Calculated properties

Cu2Ta3 (No. 139), on the lattice of V3Cu2 / HSE12s / computed bandgap energy: 0.00 eV
In2AuTi (No. 123) / vdW-DF3-opt1 / average volume per atom: 18.9 Å³/atom
CuNaS (No. 194) / PET-OMAD-S (machine-learned potential) / E_f: -0.68 eV atom⁻¹
GaRh2BaAs (No. 107), +1% biaxial strain in the (100) plane / PBEsol / average volume per atom: 20.7 Å³/atom
ScSeO3Cl (No. 11) / r2SCAN / highest Gamma-point phonon wavenumber of the calculated cell: 880.1 cm⁻¹
AuKGe2 (No. 123) / HSE06 / average volume per atom: 45.2 Å³/atom
WNbSSe3 (No. 156), +1.6% biaxial strain in the (0001) plane / r2SCAN+rVV10 / DOS within ~0.2 eV of E_F: 0.519 states/eV per atom
Cs2PoI6 (I4/m) / r2SCAN / computed minimum direct band gap: 2.132 eV
Al4Co5Ge (No. 123) / PBEsol / C13: 150.2 GPa / C33: 265.9 GPa / C44: 121.9 GPa / maximum spin magnetic moment on a single atom: 0.551 μB / Poisson's ratio (Hill): 0.283 / longitudinal sound velocity v_l (polycrystalline): 6.806 km/s
ordered Ga0.4Al0.6Sb (No. 160) / r2SCAN / E_f: -0.25 eV atom⁻¹
SnHf2S2Se4 (No. 156) / r2SCAN+D3(BJ) / computed bandgap energy: 0.68 eV
SnTiSc2N (No. 123) / PET-OMat-S (machine-learned potential) (remark: without LO-TO splitting) / highest phonon wavenumber at q = 0 (without LO–TO splitting): 508 cm⁻¹
InGa2AsSb2 (P3m1) / HSE06 (remark: without LO-TO splitting) / highest phonon wavenumber at q = 0 (without LO–TO splitting): 225 cm⁻¹
RhNaS2 (No. 164), +2% uniaxial strain along [11-20] / PBEsol (remark: without LO-TO splitting) / highest phonon wavenumber at q = 0 (without LO–TO splitting): 327 cm⁻¹
GaAlB2As4 (Amm2) / rSCAN (remark: doubtful: it includes the strain energy of another functional's geometry) / E_f: -0.11 eV atom⁻¹
BaPt4Cd (F-43m), +1% biaxial strain in the (001) plane / r2SCAN / computed bandgap energy: 0.00 eV
GaHg2CuTe2S2 (No. 5) / PET-OMat-S (machine-learned potential) / bulk modulus: 46 GPa
Zn2CdS2Se (No. 160) / r2SCAN / lowest ω_opt(Γ) (< 0 if imaginary): 39.95 cm⁻¹
Pt2CaBaO6 (No. 38) / PBEsol / E_f: -1.57 eV atom⁻¹
Cu3Ta4 (No. 191) / HSE06 / average volume per atom: 15.3 Å³/atom
columbium (No. 70) / GFN1-xTB (tight binding) (remark: doubtful: it relaxed to a cell whose proportions differ from the given one's by over 8%; without LO-TO splitting) / highest phonon wavenumber at q = 0 (without LO–TO splitting): 133 cm⁻¹
sodium hexafluoroarsenate(V) (No. 148) / PBEsol / lowest ω_opt(Γ) (< 0 if imaginary): 61.48 cm⁻¹
Al3PAs2 (No. 186) / r2SCAN / electron effective mass m*: 0.35 mₑ
AgCuGe2N2O2 (No. 6) / RS-DDH / computed minimum direct band gap: 3.180 eV